Calculated properties

Stillinger-Weber (force field) run on HgZnSeS in Cc finished: wavenumber of the lowest-lying optical phonon at the Brillouin zone centre (negative if imaginary) = 77.98 1/cm
DFT-LDA run on PtSeTe in #12, +1.5% shear deformation between [010] and [001] finished: theoretical E_gap = 0.0 eV
r²SCAN run on GaIn2NSb2 in #156, +3% (11-20) biaxial strain, out-of-plane dimension fixed finished: mean nearest-neighbor separation = 2.451 Å, minimum distance from Sb to its nearest neighbors = 2.626 Å, maximum first-shell Sb–neighbour separation r_max = 2.975 Å
SG4 run on NbPt2 in Fd-3m finished: DOS near E_F (about ±0.2 eV) = 1.077 states/eV per atom, VRH shear modulus G = 134.1 GPa, Hill-averaged Young's modulus = 345.4 GPa, elastic modulus C11 = 398.8 GPa, elastic modulus C12 = 208.4 GPa, elastic modulus C44 = 168.6 GPa
BLYP run on As4BeGeMnSi in #82 finished: magnetization M = 0.6 Bohr magnetons per atom
HSE run on Al3InSe4 in Pm-3m, -0.8% uniaxial strain along [110] finished: theoretical E_gap = 0.0 eV
GGA-PBEsol run on ordered Mg0.625Hg0.375S in #156 finished: electron effective mass = 0.14 m0
GGA-PBEsol run on Ba2ScSr in #47 finished: B_0 = 15 GPa